DFT results

crystal, space group, system, functional, "mean distance from Cl to 3 Cd neighbours (for the defect's Cl, 64-site cell, one k-point) [Å]"
zinc-blende CdTe, F-43m, "Cl on Te's site next to In on Cd's site, charge 0, C3v symmetry", PBEsol at r2SCAN's lattice, 2.769